PET-OMAD-S (machine-learned potential) run on Ag₁₂CuIn₃ (P4/mmm), -2.4% uniaxial strain along [110] finished: E_strain = 2.762 meV per atom, σ (uniaxial, tension positive) = -2.275 GPa
PET-OMat-S (machine-learned potential) run on Cd₅S₂Se₃ (I4/mmm), -3.6% uniaxial strain along [001] finished: E_strain = 9.355 meV per atom, σ (uniaxial, tension positive) = -3.839 GPa
PET-OMAD-S (machine-learned potential) run on Hf₄ZnGaN₂ (P6̄m2), +2% uniaxial strain along [11-20] finished: E_strain = 3.619 meV per atom, σ (uniaxial, tension positive) = 3.722 GPa
r²SCAN+rVV10 run on gray As (R-3m), -1.2% biaxial strain in the (0001) plane finished: E_strain = 2.316 meV per atom, mean in-plane stress (negative in compression) = -1.165 GPa
SOGGA run on Hg₃Zn₃Se₄Te₂ (P3m1), +3% biaxial strain in the (0001) plane finished: E_strain = 12.77 meV per atom, mean in-plane stress (negative in compression) = 2.529 GPa
DFT-PBEsol run on Fe₄PtNi (Cmmm), +1.6% biaxial strain in the (001) plane, other dimensions held (remark: doubtful) finished: E_strain = 7.245 meV per atom
PET-MAD-S 1.6+D3(BJ) (machine-learned potential) run on hafnium trisulfide (Cmcm), +1% biaxial strain in the (010) plane finished: E_strain = 1.714 meV per atom, mean in-plane stress (negative in compression) = 1.311 GPa
DFT-PBEsol run on Hg₇Se₅Te₂ (R3m), +1.5% biaxial strain in the (0001) plane finished: E_strain = 3.328 meV per atom, mean in-plane stress (negative in compression) = 1.171 GPa